DFT results

LuYGa2O6 (space group Imm2) was studied in DFT (r2SCAN) (remark: without LO-TO splitting), where its top zone-centre optical mode equals 725 1/cm.

ordered InP$_{0.8}$As$_{0.2}$ (space group R3m) (+6.75% shear strain between [0001] and [1-100]) was studied in WC (remark: doubtful: the gap is so narrow that the bands may be crossed or inverted), where its calculated E$_{g}$ equals 0.07 eV.